When AlAsO4 (aluminum arsenate) in I41/amd is calculated with r2SCAN+D4, the mean electron mass is 0.35 electron masses.

When SrCdSn2O6 in R3 is calculated with LDA, the mean electron mass is 0.25 electron masses.

We ran r2SCAN on ordered Ba0.125Sr0.875Si2 in Pm and found that its mean electron mass is 0.43 electron masses.

When Hg2GeTe4 in I-4 is calculated with r2SCAN+SOC (remark: doubtful: the gap is so narrow that the bands may be inverted), the mean electron mass is 0.04 electron masses.

We ran r2SCAN+D3(BJ) on Ag2TeF6 in R-3 and found that its mean electron mass is 1.70 electron masses.

We ran r2SCAN on Be2Zn3Se4Te in R3m and found that its mean electron mass is 0.17 electron masses.

When CsRbK2Zn2O4 in Amm2 is calculated with r2SCAN, the mean electron mass is 0.59 electron masses.

When Ba3Sr3S2Se4 in Cm is calculated with r2SCAN (remark: doubtful), the mean electron mass is 0.42 electron masses.

When Ca4P2ClBr in P2/m is calculated with PBEsol (remark: doubtful), the mean electron mass is 0.45 electron masses.

When Rb3AuI2 in I4/mmm is calculated with r2SCAN+D3(BJ), the mean electron mass is 0.60 electron masses.

We ran PBEsol on Sc2InYN4 in Cmmm and found that its mean electron mass is 0.28 electron masses.

We ran PBEsol on ScSbS2 in P1 and found that its mean electron mass is 0.52 electron masses.

When CsHF2 in R-3m is calculated with PBEsol, the mean electron mass is 0.56 electron masses.

When BaSr2MgTe4 in P2/m is calculated with PBEsol, the mean electron mass is 0.17 electron masses.

When KRbS in P42/mmc is calculated with PBEsol+D3, the mean electron mass is 0.34 electron masses.

We ran r2SCAN on LiCu2SbS4 in I-4 (remark: doubtful) and found that its mean electron mass is 0.39 electron masses.